HSE06 on r²SCAN geometries gives a Zn atom (bonded to 4 O at 1.93 to 2.04 Å) in amorphous In-Ga-Zn-O (In:Ga:Zn = 1:2:1) (pristine, quenched model 1) (remark: such values missed their lab check; a learned potential made the glass) a C_Q(⁶⁷Zn) of 33.9 MHz.

RPBE//r²SCAN+rVV10 gives a full inhibitor layer of (dimethylamino)trimethylsilane (bound by SiMe3(NMe2) → SiC3H9* + C2H6N*) on Mo(110)-(2×1)-O (0.5 ML, threefold hollow sites) (in-plane cell area 1.82 nm², areal density of 1.1 molecules/nm²) (remark: r2SCAN+rVV10 missed its lab check on layers' densities and losses; sensitive to the site) a mean reaction energy, ΔE<sub>rxn</sub>, per molecule of -0.03 eV and a reaction energy for reinstating the most weakly bound molecule in the layer of 0.04 eV.

r2SCAN meta-GGA gives SnO<sub>2</sub>:Ge (P42/mnm, 3.12% of Sn sites, [Ge] = 8.6×10²⁰ cm⁻³) (periodic array of neutral dopants, at the undoped r2SCAN lattice, site symmetry mmm) (remark: not checked against measurements) an average Ge nearest-neighbor distance of 1.942 Å, a shortest nearest-neighbour bond length at the germanium atom of 1.936 Å, a largest first-shell Ge–neighbor separation of 1.954 Å, a displacement of the Ge atom from its ideal lattice site of 0.00 Å and a mean bond distance between the atom to be replaced and its first neighbours in the perfect host crystal of 2.064 Å.

ωB97X-D3(BJ) predicts that gaseous HCOF (name: formyl fluoride) has a net Hirshfeld charge on the C atom of 0.22 e, a net Hirshfeld charge on the O atom of -0.23 e, a net Hirshfeld charge on the H atom of 0.09 e and a net Hirshfeld charge on the F atom of -0.08 e.

optB88-vdW on rev-vdW-DF2 geometries predicts that an ordered monolayer of the thiol C6H6S (R-SH → RS* + ½ H2, R = phenyl) on pristine Cu(111) (4.55 molecules/nm², 2 per cell) (remark: not checked against measurements; noisy by about 0.05 eV) has a surface work function prior to functionalisation of 5.09 eV.

DFT (PBEsol) predicts that Cl randomly substituted for N in cubic HfN (Fm-3m, cubic) (concentration 12% on the nitrogen sublattice, 5.8 per 100 sites overall) has a typical spacing from one chlorine atom to the closest other chlorine atom of 3.03 Å, a typical separation of Cl from its nearest N neighbour of 3.11 Å, a typical separation of Cl from its nearest Hf neighbour of 2.43 Å, a typical spacing from one nitrogen atom to the closest other nitrogen atom of 3.14 Å, a typical separation of N from its nearest Hf neighbour of 2.18 Å and a typical spacing from one hafnium atom to the closest other hafnium atom of 3.03 Å.

LAK + Boltzmann transport gives CsCl-type RhAl(110) with one adsorbed N atom per cell (100 Å² surface cell) (remark: the same calculation in r2SCAN missed its lab check on pure metals; a wider cell would probably scatter more) a surface diffuseness 1 − p (0 = fully specular) of 0.273, a (ρ<sub>film</sub> − ρ<sub>0</sub>)·t/2 for a thick film with two identical surfaces, averaged over current directions of 8.01 μΩ cm nm, an excess resistivity × film thickness per surface, thick-film limit, for current flow along [001] of 7.27 μΩ cm nm, an excess resistivity × film thickness per surface, thick-film limit, for current flow along [1-10] of 9.05 μΩ cm nm, a diffuse scattering cross section per defect of 17.4 Å² and an added resistivity × thickness versus the clean surface, scaled to one defect per nm² of 5.11 μΩ cm nm.

rev-vdW-DF2 predicts that the surface reaction Rh(CH<sub>2</sub>CHCH<sub>2</sub>)_ads → Rh(CH<sub>2</sub>CHCH)_ads + H_ads on single-crystal Rh(111) has a length of the breaking C-H bond in the transition state of 1.62 Å, a modulus of the imaginary harmonic frequency of the transition structure on a rigid slab of 771 cm-1, a net Bader charge of the adsorbate at the transition state of -0.12 e and a ΔE<sub>ZPE</sub>‡ for the forward reaction of -0.20 eV.

LAK on r²SCAN geometries predicts that InGaZnO4 (R3m) with Sn on 4% of the In sites (4.9×10²⁰ cm⁻³) (crystal with Ga and Zn in separate layers, periodic array of neutral dopants, at the undoped r2SCAN lattice, no spin-orbit coupling) (remark: not checked against measurements) has a Fermi level position above the CBM of 0.757 eV.

a mean-field microkinetic model on r²SCAN+rVV10//rev-vdW-DF2 (worse than guessing on published processes) predicts that thermal ALD of NiSi on the nickel/silicon-terminated (111) face of NiSi with (TMEDA)NiCl<sub>2</sub> in the first half-cycle and SiH<sub>4</sub> in the second (doses: 10 Pa for 2 s then 100 Pa for 10 s, with 5 s purges, tmeda: tetramethylethylenediamine) (remark: this model missed its lab check; growth from the precursor alone may be false; the model has no sink for the precursor's carbon, so any that stays limits growth; no sign that the precursor is stable; some by-products' volatility is assumed; the precursor may be bound too weakly, as this method favours another spin; a dose's limit may be the assumed depth at some temperatures) has a top of the ALD temperature window over a 50 to 400 °C sweep of 275 °C.

r²SCAN+rVV10 gives V_Se–N_Se vacancy–substitution complex, coplanar, in isolated monolayer 2H-MoSe<sub>2</sub> (remark: such values missed their lab check) a donor level (+/0) above E<sub>v</sub> of -0.18 eV, a donor level (+/0) below E<sub>c</sub> of 1.75 eV, a (+1/0) charge transition level relative to the vacuum level of -5.76 eV, an acceptor level (0/-) above E<sub>v</sub> of 0.69 eV, an acceptor level (0/-) below E<sub>c</sub> of 0.88 eV and a (0/-1) charge transition level relative to the vacuum level of -4.89 eV.

HSE06 on r²SCAN geometries gives an O atom (bonded to 2 Ga and 1 Zn; 3.11 Å from the defect) at an O vacancy (charge +2; the missing O was bonded to 3 Ga and 1 Zn; nearest metals Ga at 2.1 Å, Ga at 2.3 Å, Ga at 2.8 Å, Zn at 2.9 Å and Ga at 3.1 Å) in amorphous Ga-Zn oxide (Ga:Zn = 5:1) (remark: such values missed their lab check; a learned potential made the glass; includes a lasting rearrangement of the glass; the sign means little, as η is near 1) a C_Q(¹⁷O) of -6.29 MHz.

r²SCAN + Landauer transport gives the F interstitial at a (101) twin boundary in C54-phase TiSi<sub>2</sub> (2.49 solutes/nm², a < b < c setting) (remark: this method missed its lab check on pure metals' clean boundaries; may not be converged) a change in specific resistance relative to the clean grain boundary of 0.533 fΩ m², a specific resistance (resistance × area) of 1.52 fΩ m², an electron reflection coefficient R (mean) of 49.4 % and a Landauer G/A of 0.3259 ×10¹⁵ S/m².

ωB97M(2)//PBE0-D3(BJ) gives the gas-phase reaction CI → C + I a bond dissociation energy at 298 K (as an enthalpy) of 256.8 kJ/mol.

ωB97M-V//PBE0-D3(BJ) gives the gas-phase reaction RhH(CO)4 → Rh(CO)4 + H (remark: not checked against measurements) a 298 K enthalpy of reaction of 287.9 kJ/mol.

ωB97M-V/SMD//B3LYP-D4 with 12 explicit outer waters and a learned potential's vibrations gives the aqueous conversion of [In(C3H5O3)(H2O)4]²⁺ (octahedral, singlet, ligand bound by 1 alcohol OH and 1 carboxyl O, protonated at coordinated alcohol O) to [In(C3H5O3)(H2O)5]²⁺ (octahedral, singlet, ligand bound by 1 carboxyl O, protonated at alcohol O) (balanced by liquid water; ligand, in any protonation state: L-lactate) (remark: not checked against measurements; unsure by about 10 kJ/mol) a ΔG°(25 °C) of 0.0 kJ/mol.